First-principles data

formula  space group  system  functional  remark  result
cubic germanium  Fd-3m, cubic  interstitial argon at an extrinsic stacking fault (ESF) on the (111) plane, net charge 0 e  r2SCAN (VASP)  not checked against measurements  segregation energy (on the lowest site in or beside the fault, negative if bound) -1.454 eV
cubic niobium  Im-3m, cubic  B in an interstitial position (B_i)  r²SCAN  -  relaxation volume (216-site supercell) 10.3 Å³; distance from the defect atom to the nearest Nb atom 2.13 Å; Bader charge of the B defect atom -1.61 e
hydroxylated (-111) surface of monoclinic ZrO2 with 4.5 bridging OH groups per nm²  -  O atom (bonded to C, and to Zr of the surface; accepting an H bond from O) of intact adsorbed acetylacetone (enol), θ = 0.75 nm⁻²  r2SCAN ΔSCF on r2SCAN+rVV10 geometries  not checked against measurements; at best metastable, as a reacted form is lower; a bond of the surface opens  core-level O 1s binding-energy shift (relative to O bonded to C in gaseous Hacac) -1.27 eV; initial-state part of the O 1s shift (relative to O bonded to C in gaseous Hacac) 0.03 eV; final-state (screening) part of the O 1s shift (relative to O bonded to C in gaseous Hacac) -1.30 eV
clean Si(001)-2×1  -  band of the antisymmetric C-H stretch of CH3 bonded to Si (2 modes per cell) at the reacting site after the step SiH3CH3(g) → SiH2CH3* + H* (at neighbouring atoms of two dimers in one row (bare Si and bare Ge)), 2.4 nm² cell  r2SCAN+rVV10  the product may have lower forms  harmonic wavenumber (intensity-weighted mean) 3102 cm-1; anharmonic wavenumber (Morse estimate) 2973 cm-1; harmonic wavenumber with D in place of H 2295 cm-1
NH2-terminated α-cristobalite SiO2(101) (4.9 NH2/nm²)  -  band of the rock of CH3 bonded to C (mixed with the rock of CH3 bonded to N; rock of CH2 bonded to C and N; the highest in wavenumber of 4 such; one mode per cell) at the reacting site after the step N-H* + Hf(NEtMe)4 → N-Hf(NEtMe)3* + HNEtMe, A_cell = 1.6 nm²  r2SCAN+rVV10  one of several forms of this termination; the product may have lower forms  share of the named motion in the band 26 %
layered hexagonal (held flat) Ga0.75Sc0.25N with Lu on 2.08% of the cation sites  -  stress-free, one quasi-random Ga35Sc12LuN48 cell  GGA-PBEsol  not checked against measurements  energy relative to the wurtzite phase 236.2 meV per formula unit
single gas-phase pair of neutral W and Pt atoms  -  state: lowest found, energy reference: free atoms  scalar-relativistic ωB97M-V  not checked against measurements; lacks spin-orbit coupling, which matters here  interaction energy (1.1 Å apart) 180.7 eV; interaction energy (1.2 Å apart) 110.1 eV; interaction energy (1.3 Å apart) 66.77 eV; interaction energy (1.4 Å apart) 39.75 eV; interaction energy (1.5 Å apart) 22.78 eV; interaction energy (1.6 Å apart) 12.20 eV
surface-hydroxylated m-HfO2(-111) (2.3 OH_t and 2.3 OH_br per nm²)  -  surface Hf atom (bonded to 6 O, and to O of the adsorbate; 2.0 Å below the adsorbate-free surface's top heavy atom) beside the adsorbed product of the step O-HfI3* + H2O → O-HfI2(OH)* + HI (earlier: HfI4 binds at O-H and loses I as HI), θ = 0.76 nm⁻²  r2SCAN+rVV10  the product may have lower forms  shortest bond length Hf-O 2.07 Å; longest bond length Hf-O 2.21 Å; bond length Hf-O (to the adsorbate) 2.23 Å